Computed values

crystal  space group  system  functional  result
Al2Mo5Ti  P-4m2  -  DFT (LDA)  density of states within about 0.2 eV of the Fermi level 0.563 states/eV per atom
ZnMg5  Amm2  +2% biaxial strain in the (100) plane  hybrid DFT (HSE06)  density of states within about 0.2 eV of the Fermi level 0.322 states/eV per atom; energy relative to the unstrained cell 4.593 meV/atom; mean in-plane stress, positive in tension 1.571 GPa
TiCo2NiAl2  Amm2  -  DFT (PBEsol)  density of states within about 0.2 eV of the Fermi level 0.674 states/eV per atom
ordered CdS0.2Te0.8  C2/m  -  DFT (r2SCAN)  density of states within about 0.2 eV of the Fermi level 0.234 states/eV per atom